Computed values

formula  space group  case  functional  remark  result
amorphous oxide with a metal composition of In:Ga:Zn = 3:1:2  -  In atom (bonded to 6 O; to 5 O without the defect; 2.71 Å from the defect) at interstitial H (charge +1; as a hydroxyl; nearest metals In at 2.6 Å, In at 2.6 Å, In at 2.7 Å, In at 3.1 Å and In at 3.3 Å)  r2SCAN  such values missed their lab check, which had only other elements; a learned potential made the glass  ¹¹⁵In C_Q 143 MHz; asymmetry parameter η of the electric field gradient tensor 0.28
gas-phase reaction TaCl3(NH2)2 → TaCl3(NH2) + NH2  -  -  a collision-limit estimate on CCSD(T)//PBE0-D3(BJ)  not checked against measurements  log10 of an upper bound on the high-pressure rate constant in s⁻¹ at 200 °C -20.2; log10 of an upper bound on the high-pressure rate constant in s⁻¹ at 300 °C -13.4; log10 of an upper bound on the high-pressure rate constant in s⁻¹ at 400 °C -8.6
Mo (110), bare  -  reaction HBpin → C6H12BO2* + H* (by C-H scission; HBpin = pinacolborane), 1.12 nm² cell  RPBE//r2SCAN+rVV10  r2SCAN+rVV10 missed its lab check on barriers  activation energy Ea referenced to the adsorbed state 0.94 eV; apparent barrier (transition state vs. separated reactants) 0.61 eV
dried a-SiO2 substrate with strained Si exposed at the surface and free OH at 1.4 groups/nm²  -  reaction O-H* + SnCl4 → O-SnCl3* + HCl, 1.45 nm² cell, gas at 10 Pa  transition-state theory on rev-vdW-DF2//r2SCAN+rVV10  this method missed its lab check on sticking probabilities; one patch of a glass that a learned potential made; the slab has a lower form; with estimated vibrations  log10 of the net turnover frequency in s⁻¹ at 150 °C, neglecting competing reactions -3.6; log10 of the net turnover frequency in s⁻¹ at 250 °C, neglecting competing reactions -2.9; log10 of the net turnover frequency in s⁻¹ at 350 °C, neglecting competing reactions -2.4; log10 of the net turnover frequency in s⁻¹ at 450 °C, neglecting competing reactions -2.0
C at the coincidence interface of Ir(111) with Si-terminated 3C-SiC(111)  -  one solute atom per 0.77 nm², matched at 4:3 surface cells, rotated by 30°, SiC strained by 1.9% and 1.9%  r2SCAN  not checked against measurements; an idealized interface, with no sites tried inside the SiC; the conductor would break within itself first  free-surface segregation energy (interstitial, bulk Ir reference, solute on the Ir fracture face, negative = binding) -2.40 eV
the reaction cyclo[CH2CH2CH2CH2CH]* → cyclo[CH2CH2CH2CHCH]* + H* on N-terminated ε-TaN(10-11)  -  -  harmonic transition-state theory on RPBE//rev-vdW-DF2  -  200 °C forward rate constant, log10(k/s⁻¹) 12.4; 300 °C forward rate constant, log10(k/s⁻¹) 12.6; 400 °C forward rate constant, log10(k/s⁻¹) 12.7; log10 kb (s⁻¹ per site, unit coverages) at 300 °C 7.1
gas-phase dissociative ionization e⁻ + ZnEt(iBu) → ZnEt⁺ + iBu + 2 e⁻  -  -  ωB97M-V//ωB97X-D3(BJ)  not checked against measurements  thermodynamic threshold (T = 0 K) 9.92 eV
4H-SiC/SiO2 heterostructure formed on the polar faces (model no. 4)  -  C atom (bonded to 3 Si at 1.76 to 1.77 Å; 3.2 Å from the defect's centre; 1.5 Å into the 4H-SiC from the interface at the Si face (0001) of 4H-SiC) at a regular C-C bond with added H (charge -1; 0.5 Å into the 4H-SiC from the interface at the Si face (0001) of 4H-SiC) in a stack  HSE06 ΔSCF  atoms' shifts narrowly missed their lab check; one small model of the interface; the named bond stays whole, and another breaks  C 1s CLS vs. the same atom with the defect absent -3.17 eV
carbon-doped oxide (SiCOH) with one CH3 per Si (amorphous Si22C22O33H66 model)  -  one CO2 molecule, at one cell's lowest site, centred 2.42 Å from the nearest atom of the undisturbed glass, closest contact O to H 2.48 Å, at rest  r2SCAN+rVV10  the glass is a bond-switching model  7th highest harmonic vibrational wavenumber of the guest in the rigid glass 80 cm-1; 8th highest harmonic vibrational wavenumber of the guest in the rigid glass 70 cm-1; 9th highest harmonic vibrational wavenumber of the guest in the rigid glass 60 cm-1
low-density amorphous InGaZnO4 (4.75 g/cm³)  -  O atom (bonded to 2 Ga and 1 Zn; 2.84 Å from the defect) at an O vacancy holding one H (charge -1; as H on metal; the missing O was bonded to 2 In and 1 Ga; nearest metals Ga at 1.9 Å, In at 2.0 Å, In at 3.1 Å, Zn at 3.1 Å and In at 3.8 Å)  r2SCAN  not checked against measurements; a learned potential made the glass; it may ionize in a larger cell; metals trap two of the electrons, and in HSE06 such forms are almost never as stable as charge +1; without the cell's charged background, about 0.2 eV higher per unit of positive charge; with the core hole its sign may differ  O 1s binding energy shift without final-state effects, relative to the O average in the defect-free film 0.25 eV; initial-state chemical shift of the O 1s XPS binding energy from the same atom's defect-free value 0.16 eV
AlN(10-10) (clean surface)  -  surface N atom (bonded to 3 Al, and to Ru of the adsorbate; level with the adsorbate-free surface's top heavy atom; one of 2 alike) beside intact adsorbed RuCp2, coverage 1.08 per nm²  PBEsol ΔSCF on r2SCAN+rVV10 geometries  its lab check passed, but had no case like this; partly dissociated, with a bond stretched by over 18%  binding energy Eb of the nitrogen 1s level with respect to the vacuum level of the surface without adsorbates (calibrated to one measured line) 401.09 eV; N 1s binding energy shift relative to the substrate peak -0.26 eV
H interstitial near the interfaces of a Hf0.5Zr0.5O2/SiO2/Si(001) gate stack  -  4.8 Å into the amorphous Hf0.5Zr0.5O2 from interface 2, the first interface of SiO2 with Hf0.5Zr0.5O2, bonded to 1 O at charge +1, bonded to 1 Hf + 2 Zr at charge -1, Fermi level at the VBM of Si, against H2 molecules  HISS  one site in one model; the H stays a proton, with its electrons on the stack's own atoms; not checked against measurements  E^f (q = 0) 1.49 eV
gaseous Ir(Me-amd)(C2H4)2  -  Me-amd: N,N'-dimethylacetamidinato  PBE0-D3(BJ)  -  shortest Ir-N distance, centre to ligand 2.064 angstrom; longest Ir-N bond length, centre to ligand 2.071 angstrom; distance from the central Ir to the ligand C atom 2.095 angstrom; q(Ir) of the central atom, IAO 0.72 e; Bader charge of the central Ir atom 0.75 e
rock-salt LuS  Fm-3m  r2SCAN structure  PBEsol  -  ρλ at constant λ 9.35 ×10⁻¹⁶ Ω m²
rammelsbergite (NiAs2)  Pnnm  r2SCAN structure, axes c < a < b  r2SCAN  -  G/A (ballistic) across (111) 0.473 ×10¹⁵ S/m²
MgO(100) (clean surface)  -  surface O atom (bonded to 5 Mg, and to O of the adsorbate; 0.1 Å below the adsorbate-free surface's top heavy atom) beside adsorbed atomic O, coverage 0.71 per nm²  r2SCAN ΔSCF on r2SCAN+rVV10 geometries  -  O 1s initial-state shift vs. the substrate line 2.20 eV
AlMeCl2 adsorbed on Si(100)-(2×1), with one Cl on each dimer atom  -  coverage 0.85 per nm², intact  r2SCAN+rVV10  at best metastable, as a reacted form is lower in r2SCAN+rVV10  adsorbate net charge from Bader analysis 0.01 e; vacuum level shift ΔE_vac due to adsorption 0.38 eV
H interstitial in 2:2:1 (In:Ga:Zn) amorphous In-Ga-Zn oxide  -  168-atom sample no. 6, Fermi level at the conduction band minimum, against ½H2  HSE06  a learned potential made the glass; not checked against measurements; includes a lasting rearrangement of the glass  energy of formation at the most favourable site as a hydroxyl group with two neighbouring trapped electrons (charge -1) 0.02 eV
TaN(001)/a-HfO2/TaN(001) MIM structure  -  model's 11 O atoms bonded to two Hf and one Ta in the amorphous HfO2 in a stack  PBEsol on r2SCAN geometries  atoms' shifts narrowly missed their lab check; one small model of the interface; the shift's zero is unsure by a few tenths of an eV  mean O 1s initial-state CLS with respect to the average line position 3–5.5 Å from the metal in a-HfO2 -0.03 eV; minimum initial-state contribution to the O 1s binding-energy shift, measured from the mean line 3 to 5.5 Å into the amorphous HfO2 from the metal -0.31 eV; highest O 1s binding energy shift without final-state screening, with zero at the mean line in amorphous HfO2 at a distance of 3 to 5.5 Å from the metal 0.17 eV
the gas-phase reaction Te(tBu)2 + H2O → Te(tBu)(OH) + isobutane  -  -  CCSD(T)//PBE0-D3(BJ)  not checked against measurements  ΔH_298K for the reaction 24.7 kJ/mol
α-Al2O3  R-3c  As on Al's site, charge -1, spin 1/2, about C3 symmetry, nucleus: Al with 6 O at 1.85 to 1.99 Å, 4.63 Å from the atom with the most spin, mean of 3 alike  PBEsol on HSE06 geometries  -  ²⁷Al nuclear quadrupole coupling constant (NQCC) 2.40 MHz; Voronoi spin population of the atom 0.002 electrons
third activated complex of the reaction in which an aqueous HF2⁻ ion breaks the indium–oxygen bond of the In2O3 model compound InF2(H2O)-OIn(OH)2(H2O)  -  3 further explicit waters, etchant at 1 mol/L, a path on which the metal first binds the new group; at this point: In-O breaks  B3LYP-D4/C-PCM  -  In–O distance to the leaving group 3.129 angstrom; imaginary frequency (absolute value) 103 cm-1
adsorbate-free Si(001)-2×1 with one As atom on the nearest crystallographically similar top site not bonded to the site  -  reaction BH3(g) → BH2* + H* (dissociative adsorption) at the two atoms of one dimer (bare Si and bare Si), 2.36 nm² cell  r2SCAN+rVV10  -  d_B-Si (new bond, final state) 1.94 angstrom; d_H-Si (new bond, final state) 1.50 angstrom
Ga2O3 in the amorphous phase  -  Ga atom (bonded to 6 O at 1.89 to 2.14 Å), defect-free, quenched sample 4  r2SCAN  such values missed their lab check; a learned potential made the glass  C_Q(⁷¹Ga) -17.0 MHz; asymmetry parameter η of the electric field gradient tensor 0.81
gaseous ZrCl3(StBu)  -  name: (tert-butanethiolato)trichlorozirconium  ωB97M-V//ωB97X-D3(BJ)  not checked against measurements  ionization energy without geometry relaxation 9.36 eV; adiabatic ionisation potential (AIP) 8.90 eV; vertical electron affinity 1.25 eV; electron affinity E(optimized neutral) − E(optimized anion) 1.66 eV; anion VDE 1.94 eV
otherwise H-covered Si(001)-2×1  -  reaction PH2* + H* → PH* + H2(g) (elimination from an adsorbed fragment; the group's H leaves with the other site's H) at the two atoms of one dimer (Ge-PH2 and Ge-H), 2.36 nm² cell  rev-vdW-DF2//r2SCAN+rVV10  not checked against measurements; a spin crossing wasn't calculated; its electronic state is in doubt  reaction barrier 1.88 eV; energetic span δE, max(Ej − Ei) with state j after state i, desorption included 1.99 eV
zinc- and oxygen-doped cubic rocksalt AlN (8.33% of cation sites and 8.33% of anion sites, respectively)  -  stress-free, one quasi-random Al44Zn4N44O4 cell  r2SCAN+rVV10  this method missed its lab check  relative energy (wurtzite phase = 0) 326.0 meV per formula unit
unsupported (101) slab of rutile TiO2 (space group P42/mnm) containing 6 cation layers  -  2×1 cell, with 5 HF taken up on each face per 50 Å² cell  r2SCAN+rVV10  not checked against measurements  ECoN in cation layer 1 from the surface (mean of both sides) 5.5; ECoN in cation layer 2 from the surface (mean of both sides) 5.9; ECoN in cation layer 3 from the surface (mean of both sides) 5.9
O-site vacancy at the (100)-plane 180° domain wall in Pca2₁ orthorhombic Hf0.5Zr0.5O2  -  with the tetragonal pattern kept and the polar layers in register, cations ordered in planes that alternate along c, charge +2, defect at (0.25, 0.25, 0.25) of the non-polar parent's cell, 4-fold O site, one defect per 51 Å² of wall, wall moving with oxygen staying in its cation tetrahedron  r2SCAN on r2SCAN+rVV10 geometries  not checked against measurements; the periodic cell distorts the wall's potential step; the wall slides freely from some places; the fixed cell favours places midway through a step; depends on the cell's width; uncorrected for its images' field, which can attract the wall  highest overall energy barrier for domain-wall motion past the defect in the easier direction 0.826 eV; overall energy barrier for the domain wall to pass the defect, harder direction 0.871 eV
GaAs(110) (clean surface)  -  surface Ga atom (bonded to 2 As, and to 2 O of the adsorbate; 0.6 Å below the adsorbate-free surface's top heavy atom) beside reacted O3 (split into O2 (on As and Ga) and O (on Ga)), coverage 0.74 per nm²  r2SCAN+rVV10  other products may be lower  min. Ga-As bond distance 2.45 angstrom; distance from Ga to its farthest bonded As neighbor 2.51 angstrom; minimum substrate–adsorbate bond length d(Ga–O) 1.95 angstrom; d_max(Ga–O) to the adsorbate 2.00 angstrom
Pca2₁ Hf0.25Zr0.75O2 with an uncompensated oxygen-vacancy concentration of 4.69% of the O sublattice  -  stress-free, one quasi-random Zr24Hf8O61 cell  r2SCAN+rVV10  -  mean net Bader charge of Hf 2.71 e; mean net Bader charge of Zr 2.54 e; mean net Bader charge of O -1.35 e
gas-phase reaction Al(OtBu)3 → Al(OH)(OtBu)2 + Me2C=CH2  -  -  transition-state theory on PBE0-D3(BJ)  not checked against measurements  decadic logarithm of k∞ in s⁻¹ at a temperature of 200 °C -12.9; decadic logarithm of k∞ in s⁻¹ at a temperature of 300 °C -8.1; decadic logarithm of k∞ in s⁻¹ at a temperature of 400 °C -4.8